Calculated properties

Ba₂PdCrO₆ in P3̄m1, trigonal
functional: r2SCAN shifted to the HSE06 gap
refractive index at long wavelengths: 2.21
electronic permittivity: 4.88
refractive index at 589 nm: 2.31
birefringence at long wavelengths: 0.361
birefringence at 589 nm: 0.428
onset of direct absorption at 1 per μm: 2.55 eV

La₂Mg₂Zn₁₅ in R3̄m, rhombohedral
functional: r²SCAN
reflectance (450 nm): 69 %
reflectance (550 nm): 71 %
reflectance (633 nm): 68 %
reflectance (650 nm): 68 %

K₂MgPt₂O₆ in C2/m, monoclinic
functional: r²SCAN
electrons per atom (filled shells, K 3p): 5.9
band centre from the valence band top (filled shells, K 3p): -12.95 eV
electrons per atom (filled shells, Pt 5d): 7.7
band centre from the valence band top (filled shells, Pt 5d): -3.34 eV
electrons per atom (filled shells, O 2p): 5.0
band centre from the valence band top (filled shells, O 2p): -3.20 eV

Sc4CuGa3 in Pmm2
functional: r²SCAN
electrons per atom (filled shells, Ga 4p): 2.6
band centre from the Fermi level (filled shells, Ga 4p): -2.39 eV

In₆SbO₁₂ in R3̄, rhombohedral
functional: r²SCAN
states at the Fermi level: 0.41 per eV per atom

Y3Mg3CuZnGa in P-6
functional: r²SCAN
reflectance (450 nm): 54 %
reflectance (550 nm): 65 %
reflectance (633 nm): 60 %
reflectance (650 nm): 60 %

Bi₃Zn₂Ta₃O₁₄ in R3̄m, rhombohedral
functional: r²SCAN
distance to the next valence band: 0.00 eV

La2SnO5 in Pnma
functional: r²SCAN
electrons per atom (filled shells, Sn 5p): 0.9
band centre from the valence band top (filled shells, Sn 5p): -3.16 eV
electrons per atom (filled shells, O 2p): 4.9
band centre from the valence band top (filled shells, O 2p): -1.43 eV